{"compound": "MgZnTiO4", "space_group": "P4122, no. 91", "method": "DFT-r2SCAN", "net moment [μB per atom]": 0.0}
{"compound": "PdTe3", "space_group": "P-3m1, no. 164", "method": "DFT-r2SCAN", "net moment [μB per atom]": 0.0}
{"compound": "ordered Mg1.5Cd0.5RhCuSb2", "space_group": "Pm, no. 6", "method": "r²SCAN+rVV10", "net moment [μB per atom]": 0.0}
{"compound": "BaZr2Ir4Al2", "space_group": "P4/nmm, no. 129", "method": "DFT-r2SCAN", "net moment [μB per atom]": 0.0}
{"compound": "Sn(CN2)2", "space_group": "Pbcn, no. 60", "method": "DFT-r2SCAN", "net moment [μB per atom]": 0.0}
{"compound": "MgPt3Sn5", "space_group": "Imm2, no. 44", "method": "DFT-PBEsol", "net moment [μB per atom]": 0.0}
{"compound": "Tb6YTe8", "space_group": "Fm-3m, no. 225", "method": "r²SCAN+rVV10", "remark": "4f moments left out", "net moment [μB per atom]": 0.0}
{"compound": "AgAl12O18", "space_group": "P2/m", "method": "DFT-r2SCAN", "net moment [μB per atom]": 0.0}
{"compound": "Cu4GeO4", "space_group": "I-4m2, no. 119", "method": "DFT-HSE06", "net moment [μB per atom]": 0.0}
{"compound": "ordered La2FeGa0.5Al0.5O6", "space_group": "R32, no. 155", "method": "DFT-HSE06", "net moment [μB per atom]": 0.0}
{"compound": "Rh2InAs", "space_group": "P21/c", "method": "DFT-r2SCAN", "net moment [μB per atom]": 0.0}
{"compound": "KGd2H2S2", "space_group": "P63/mmc", "method": "DFT-r2SCAN", "remark": "the magnetic order is undecided", "net moment [μB per atom]": 2.1}
{"compound": "BaCu4Se3", "space_group": "Cmcm, no. 63", "method": "DFT-r2SCAN", "net moment [μB per atom]": 0.0}
{"compound": "Li47TcO23N", "space_group": "Pm, no. 6", "method": "PBE0", "remark": "the magnetic order is undecided", "net moment [μB per atom]": 0.0}
{"compound": "Fe7Co16BeSn7P", "space_group": "I4mm, no. 107", "method": "DFT-r2SCAN", "net moment [μB per atom]": 1.3}
{"compound": "CsHf6Te2", "space_group": "Cmce, no. 64", "method": "r²SCAN+rVV10", "remark": "the magnetic order is undecided", "net moment [μB per atom]": 0.0}
{"compound": "PdCu", "space_group": "R-3m, no. 166", "method": "DFT-r2SCAN", "net moment [μB per atom]": 0.0}
{"compound": "Pb2Sc5Ti2N6", "space_group": "P63/mmc", "method": "r²SCAN+rVV10", "net moment [μB per atom]": 0.0}
{"compound": "Lu2HfSnS6", "space_group": "C2/m, no. 12", "method": "r²SCAN+rVV10", "net moment [μB per atom]": 0.0}
{"compound": "La15Pt7Ge9", "space_group": "P21/m, no. 11", "method": "DFT-r2SCAN", "remark": "the magnetic order is undecided", "net moment [μB per atom]": 0.0}
{"compound": "Mg2VO4", "space_group": "I41/amd", "method": "r²SCAN+U", "remark": "the magnetic order is undecided", "net moment [μB per atom]": 0.1}
{"compound": "Sc5BiSb4", "space_group": "P63/mmc, no. 194", "method": "r²SCAN+rVV10", "net moment [μB per atom]": 0.0}
{"compound": "SrCa2Cu2ZnSi3", "space_group": "Cmcm", "method": "DFT (LDA)", "net moment [μB per atom]": 0.0}
{"compound": "La5Ni2PtGa2Si3BrF", "space_group": "P3m1, no. 156", "method": "r²SCAN+rVV10", "remark": "the magnetic order is undecided", "net moment [μB per atom]": 0.0}
{"compound": "ordered Hf0.5Zr0.5C", "space_group": "I41/amd, no. 141", "method": "DFT-r2SCAN", "net moment [μB per atom]": 0.0}
{"compound": "Cu3FeS4", "space_group": "I-42m, no. 121", "method": "r²SCAN+rVV10", "net moment [μB per atom]": 0.4}
{"compound": "FeV3N4", "space_group": "Cm, no. 8", "method": "DFT-r2SCAN", "net moment [μB per atom]": 0.0}
{"compound": "AgScTe2", "space_group": "I-42d, no. 122", "method": "r²SCAN+rVV10", "net moment [μB per atom]": 0.0}
{"compound": "NaLa2Ti6Bi10", "space_group": "Fmmm, no. 69", "method": "r²SCAN+rVV10", "remark": "the magnetic order is undecided", "net moment [μB per atom]": 0.0}
{"compound": "Ba7Ge2S6", "space_group": "Imm2, no. 44", "method": "DFT-r2SCAN", "net moment [μB per atom]": 0.0}
{"compound": "Tl8Ge5O14", "space_group": "R-3c, no. 167", "method": "DFT-HSE06", "net moment [μB per atom]": 0.0}
{"compound": "Y2CoOs3Si4", "space_group": "C222, no. 21", "method": "DFT-r2SCAN", "net moment [μB per atom]": 0.0}